First-principles data

Calculations on rock-salt HfN with AM05 yield a DOS within ~0.2 eV of E_F of 0.302 states/eV per atom and a mean Fermi velocity ⟨v_F⟩ of 10.95 10⁵ m/s.
With PBEsol, we obtain for MoNb3Ta2C6 (P3m1, no. 156) (-1% biaxial strain parallel to (11-20)) a mean atomic volume of 10.7 Å³/atom.